formula  symmetry  case  theory  remark  result
Cu2HgPbS4  I-42m, tetragonal  fixed Cu2HgGeS4 cell  DFT (PBEsol)  -  computed band gap 0.00 eV
InAl3As4  Amm2, orthorhombic  -  DFT (r2SCAN)  -  density 4.257 g/cc; avg. NN distance r_NN 2.475 Å; lattice parameter along the a axis 4.088 Å; unit cell dimension b 8.179 Å; c-axis length 11.56 Å; mean distance between the arsenic site and the 4 closest atoms 2.505 Å
Zr3Zn  Pm-3m, cubic  -  PET-OMat-S (machine-learned potential)  -  isotropic aggregate V_P 4.633 km/s; polycrystalline transverse sound velocity 2.642 km/s; θ_D from the mean sound velocity 318.9 K
Mg6ZnO7  R-3m, rhombohedral  -  DFT (PBEsol)  -  lowest optical phonon frequency at Γ (imaginary shown as negative) 92.34 cm⁻¹; one-third of the trace of the high-frequency dielectric tensor 3.395; κ_l,avg (300 K) 15.68 W m⁻¹ K⁻¹; lattice thermal conductivity perpendicular to the c axis at 300 K 18.82 W m⁻¹ K⁻¹; phonon thermal conductivity along the c-axis at 300 K 9.409 W m⁻¹ K⁻¹; mean phonon thermal conductivity κ_ph at 300 K, excluding phonon-isotope scattering 16.59 W m⁻¹ K⁻¹
Ba2MgO3  Immm  -  DFT (PBEsol)  -  electron band mass 0.51 m_e
tau-MnAl  -  -  DFT (r2SCAN)  -  cell volume per atom 13.5 A^3/atom
Cu2As  P4/nmm  -  DFT (PBEsol)  -  ρλ along the c-axis 12.31 10⁻¹⁶ Ω m²
Mg2AlSi  Amm2  -  DFT (r2SCAN)  -  cell volume per atom 19.9 A^3/atom
Sc6CuAuIn4  I4/mmm, tetragonal  biaxially strained by -3% in the (001) plane  DFT (r2SCAN)  -  cell volume per atom 20.6 A^3/atom
LiInS2  P-3m1, trigonal  -  DFT (PBEsol)  -  arithmetic mean of the Voigt and Reuss shear moduli 27.07 GPa; modulus of elasticity (Hill average) 69.41 GPa; elastic stiffness c11 117.1 GPa; elastic stiffness c12 46.15 GPa; elastic stiffness c13 18.13 GPa
In4BiSb3  P-43m, cubic  -  hybrid DFT (HSE06)  doubtful: it includes the strain energy of another functional's geometry  ΔE_mix vs. F-43m InSb and F-43m InBi 3.857 meV/atom
Ti2PtNiAl2  P-6m2, hexagonal  -  HSE03  -  computed band gap 0.00 eV
MnAl2Pd9  P-3m1  -  PBEsol+DMFT  -  largest screened d-shell local moment in the paramagnetic phase 4.138 Bohr magnetons; instantaneous d-shell moment (maximum over sites) 4.220 Bohr magnetons
VZn3  Fmmm, orthorhombic  -  AM05  -  magnetization M 0.54 μ_B/atom
LiZrCu4  F-43m  +1.5% shear strain between [110] and [001]  DFT (r2SCAN)  -  avg. NN distance r_NN 2.562 Å; smallest first-neighbour distance of copper 2.416 Å; maximum distance from Cu to its first-shell neighbors 2.478 Å
Cd4SSe3  Pmn2_1, orthorhombic  -  hybrid DFT (HSE06)  -  cell volume per atom 28.1 A^3/atom